TcPdBr6 (space group C2/m) by r²SCAN+rVV10 -> density 4.99 g/cm³, cohesive energy 2.97 eV/atom
LiSbSe2 (space group P-3m1) by DFT (r2SCAN) -> density 5.08 g/cm³, energy above competing phases 41 meV/atom, cohesive energy 2.97 eV/atom
NaMnInS3 (space group P21) by DFT (r2SCAN) -> density 3.19 g/cm³, energy above competing phases 43 meV/atom, cohesive energy 3.66 eV/atom
VTi4N5 (space group I4/mmm), no spin by DFT (r2SCAN) -> density 5.57 g/cm³, cohesive energy 6.52 eV/atom, states at Fermi level 0.457 per eV per atom